Computed values

* dolomite calcium magnesium carbonate, element: C: PBEsol mean shielding of ¹³C 4.7 ppm, spread of ¹³C's shielding between its sites 0 ppm
* Al2CS in P-3m1, element: C: r2SCAN-L mean shielding of ¹³C 137.7 ppm, spread of ¹³C's shielding between its sites 0 ppm
* PbMg(CO3)2 in R-3: r2SCAN-L mean shielding of ¹³C 11.8 ppm, spread of ¹³C's shielding between its sites 0 ppm